Calculations on one Kr atom in P-doped silica glass (PSG, atomic P/Si = 1/8, Si32P4O74 supercell) (at one cell's bottleneck, in a ring of 11 Si, 1 P and 12 O atoms, centred 2.07 Å from the nearest atom of the undisturbed glass, closest contact Kr to O 2.65 Å, at the transition state) with r2SCAN+rVV10 (remark: the glass is a bond-switching model) yield an ω_harm of the guest (highest mode, fixed host) of 170 cm^-1 and a harmonic wavenumber ν̃ of the 2nd highest guest mode in a rigid glass matrix of 90 cm^-1.

With r2SCAN+rVV10, we obtain for one HCl molecule in amorphous organosilicate dielectric (SiCOH) averaging 0.33 methyl groups per silicon atom (simulated as Si30C10O55H30) (at one cell's bottleneck, centred 1.48 Å from the nearest atom of the undisturbed glass, closest contact H to H 1.78 Å, at the transition state) (remark: the glass is a bond-switching model; the top is approximate, as no saddle converged) an ω_harm of the guest (highest mode, fixed host) of 2820 cm^-1, a harmonic wavenumber ν̃ of the 2nd highest guest mode in a rigid glass matrix of 280 cm^-1, a harmonic vibrational frequency of the guest's 3rd highest mode with the glass atoms frozen of 250 cm^-1, a 4th highest guest harmonic frequency in the frozen-host approximation of 130 cm^-1 and a 5th highest guest harmonic frequency in the frozen-host approximation of 40 cm^-1.

Calculations on one Ar atom in amorphous SiO2 of low density (at one cell's bottleneck, in a ring of 8 Si and 8 O atoms, centred 2.36 Å from the nearest atom of the undisturbed glass, closest contact Ar to O 2.73 Å, at the transition state) with r2SCAN+rVV10 (remark: the glass is a bond-switching model) yield an ω_harm of the guest (highest mode, fixed host) of 220 cm^-1 and a harmonic wavenumber ν̃ of the 2nd highest guest mode in a rigid glass matrix of 120 cm^-1.

Calculations on one CO2 molecule in BPSG dielectric containing three boron and two phosphorus atoms per 14 silicon atoms (represented by Si28B6P4O75) (at one cell's bottleneck, in a ring of 6 Si, 2 B and 8 O atoms, centred 2.46 Å from the nearest atom of the undisturbed glass, closest contact O to O 2.51 Å, at the transition state) with r2SCAN+rVV10 (remark: the glass is a bond-switching model) yield an ω_harm of the guest (highest mode, fixed host) of 2470 cm^-1, a harmonic wavenumber ν̃ of the 2nd highest guest mode in a rigid glass matrix of 1390 cm^-1, a harmonic vibrational frequency of the guest's 3rd highest mode with the glass atoms frozen of 610 cm^-1, a 4th highest guest harmonic frequency in the frozen-host approximation of 590 cm^-1, a 5th highest guest harmonic frequency in the frozen-host approximation of 260 cm^-1 and a 6th highest guest harmonic frequency in the frozen-host approximation of 240 cm^-1.

With r2SCAN+rVV10, we obtain for one He atom in porous methylated silica glass (SiCOH) containing two CH3 groups per three Si (modeled by Si27C18O45H54) (at one cell's lowest site, centred 2.78 Å from the nearest atom of the undisturbed glass, closest contact He to H 2.80 Å, at rest) (remark: the glass is a bond-switching model) an ω_harm of the guest (highest mode, fixed host) of 60 cm^-1.

With r2SCAN+rVV10, we obtain for one Cl2 molecule in amorphous hydrogenated silicon carbonitride (a-SiCN:H) containing 39 at.% hydrogen (Si36N22C28H54 model) (at one cell's lowest site, centred 2.85 Å from the nearest atom of the undisturbed glass, closest contact Cl to H 2.44 Å, at rest) (remark: the glass is a bond-switching model; for the intact gas, which may also react with the glass) an ω_harm of the guest (highest mode, fixed host) of 510 cm^-1, a harmonic wavenumber ν̃ of the 2nd highest guest mode in a rigid glass matrix of 90 cm^-1, a harmonic vibrational frequency of the guest's 3rd highest mode with the glass atoms frozen of 80 cm^-1, a 4th highest guest harmonic frequency in the frozen-host approximation of 60 cm^-1, a 5th highest guest harmonic frequency in the frozen-host approximation of 50 cm^-1 and a 6th highest guest harmonic frequency in the frozen-host approximation of 40 cm^-1.

With r2SCAN+rVV10, we obtain for one CH4 molecule in amorphous SiOCN with 11 at.% H (Si40O40N18C10H14 model) (at one cell's bottleneck, in a ring of 9 Si, 6 N and 3 O atoms, centred 1.74 Å from the nearest atom of the undisturbed glass, closest contact H to H 1.84 Å, at the transition state) (remark: the glass is a bond-switching model) a 13th highest guest harmonic frequency in the frozen-host approximation of 290 cm^-1 and a 14th highest guest harmonic frequency in the frozen-host approximation of 150 cm^-1.

With r2SCAN+rVV10, we obtain for one Ne atom in amorphous SiC:H with a hydrogen content of 42 at.% (simulation cell Si40C44H60) (at one cell's bottleneck, centred 1.37 Å from the nearest atom of the undisturbed glass, closest contact Ne to H 2.03 Å, at the transition state) (remark: the glass is a bond-switching model) an ω_harm of the guest (highest mode, fixed host) of 230 cm^-1 and a harmonic wavenumber ν̃ of the 2nd highest guest mode in a rigid glass matrix of 150 cm^-1.

Calculations on one H2O molecule in amorphous SiBCN with 8% H (modelled as Si28B24N54C8H10) (at one cell's bottleneck, in a ring of 4 Si, 5 B and 9 N atoms, centred 1.78 Å from the nearest atom of the undisturbed glass, closest contact O to H 1.86 Å, at the transition state) with r2SCAN+rVV10 (remark: the glass is a bond-switching model; for the intact gas, which may also react with the glass; a lower path may be missing) yield an ω_harm of the guest (highest mode, fixed host) of 3730 cm^-1, a harmonic wavenumber ν̃ of the 2nd highest guest mode in a rigid glass matrix of 3640 cm^-1, a harmonic vibrational frequency of the guest's 3rd highest mode with the glass atoms frozen of 1600 cm^-1, a 4th highest guest harmonic frequency in the frozen-host approximation of 610 cm^-1, a 5th highest guest harmonic frequency in the frozen-host approximation of 470 cm^-1 and a 6th highest guest harmonic frequency in the frozen-host approximation of 320 cm^-1.

With r2SCAN+rVV10, we obtain for one Ar atom in a-SiOₓ (x = 1.75, Si40O70 model) (at one cell's bottleneck, in a ring of 7 Si and 7 O atoms, centred 1.96 Å from the nearest atom of the undisturbed glass, closest contact Ar to O 2.60 Å, at the transition state) (remark: the glass is a bond-switching model) an ω_harm of the guest (highest mode, fixed host) of 250 cm^-1 and a harmonic wavenumber ν̃ of the 2nd highest guest mode in a rigid glass matrix of 120 cm^-1.

With r2SCAN+rVV10, we obtain for one H2 molecule in Si4O5N2 glass (at one cell's bottleneck, in a ring of 7 Si, 3 N and 4 O atoms, centred 2.16 Å from the nearest atom of the undisturbed glass, closest contact H to O 2.17 Å, at the transition state) (remark: a learned potential made the glass; the top is approximate, as no saddle converged) an ω_harm of the guest (highest mode, fixed host) of 4490 cm^-1, a harmonic wavenumber ν̃ of the 2nd highest guest mode in a rigid glass matrix of 870 cm^-1, a harmonic vibrational frequency of the guest's 3rd highest mode with the glass atoms frozen of 640 cm^-1, a 4th highest guest harmonic frequency in the frozen-host approximation of 550 cm^-1 and a 5th highest guest harmonic frequency in the frozen-host approximation of 310 cm^-1.

With r2SCAN+rVV10, we obtain for one Cl2 molecule in organosilicate glass (SiCOH) with CH2 as a quarter of its bridges (modelled as Si32C16O48H32) (at one cell's lowest site, centred 2.85 Å from the nearest atom of the undisturbed glass, closest contact Cl to H 2.42 Å, at rest) (remark: the glass is a bond-switching model; for the intact gas, which may also react with the glass) an ω_harm of the guest (highest mode, fixed host) of 500 cm^-1, a harmonic wavenumber ν̃ of the 2nd highest guest mode in a rigid glass matrix of 110 cm^-1, a harmonic vibrational frequency of the guest's 3rd highest mode with the glass atoms frozen of 100 cm^-1, a 4th highest guest harmonic frequency in the frozen-host approximation of 80 cm^-1, a 5th highest guest harmonic frequency in the frozen-host approximation of 50 cm^-1 and a 6th highest guest harmonic frequency in the frozen-host approximation of 30 cm^-1.